Computed values

Compound; Symmetry; measured; Method; Remark; Result
tetragonal ZrAg₄Te₄; I4̄2m; -; r2SCAN; -; hole mass (harmonic mean over directions) 0.814 m_e
Mn5Ga3; I4/mcm; -; PBEsol+DMFT; -; "largest lasting moment of a d shell in the paramagnet 3.314 μB; largest instantaneous moment of a d shell 3.513 μB"
SiSe2; P-3m1; SiSe2 (phase not stated): formation enthalpy -177.6 kJ/mol (single crystal, 298.15 K, fluorine combustion calorimetry); LDA; -; energy of formation -0.36 eV/atom
ZnLuAlTe4; I-4; -; GAM; doubtful: it includes the strain energy of another functional's geometry; energy of formation -0.29 eV/atom